DFT results

With GFN1-xTB (tight binding), we obtain for tetragonal Pb₅SSeTe₃ [I4mm] (ε = +1.6% along [001], all other strain components zero) a strain energy of 1.822 meV atom⁻¹ and a uniaxial stress σ (positive in tension) of 1.109 GPa.
Calculations on SiO$_2$ (silica) [C2] (-3% uniaxial deformation along [010]) with PBEsol yield a strain energy of 3.353 meV atom⁻¹ and a uniaxial stress σ (positive in tension) of -1.957 GPa.
With Tersoff (force field), we obtain for Si$_7$C [P$\bar{4}$3m] (under +5.4% shear between [110] and [001]) a strain energy of 12.04 meV atom⁻¹ and a σ$_{shear}$ of 4.203 GPa.
Calculations on ordered Mg$_{0.5}$Zn$_{0.5}$O [P3m1] (under +1.5% shear between [1$\bar{1}$00] and [11$\bar{2}$0]) with PBE yield a strain energy of 0.380 meV atom⁻¹ and a σ$_{shear}$ of 0.668 GPa.
Calculations on PtNi3Cu2Al4 [P3m1] (+1% biaxial strain in the (10-10) plane) with PET-OMat-S (machine-learned potential) yield a strain energy of 1.716 meV atom⁻¹ and an average in-plane stress (tensile positive) of 1.962 GPa.
With PET-OMat-S (machine-learned potential), we obtain for Si2N2O [Cmc21] (-3% biaxial strain in the (010) plane) a strain energy of 22.39 meV atom⁻¹ and an average in-plane stress (tensile positive) of -9.665 GPa.
Calculations on SrMg$_3$ [P6$_3$/mmc] (+2.25% (0001) biaxial strain, out-of-plane dimension fixed) with PBE (remark: doubtful) yield a strain energy of 4.317 meV atom⁻¹.
With PBE, we obtain for ZnHfF$_6$ [Fm$\bar{3}$m] ((110)-plane biaxial strain: -3.6%) a strain energy of 18.90 meV atom⁻¹ and an average in-plane stress (tensile positive) of -5.123 GPa.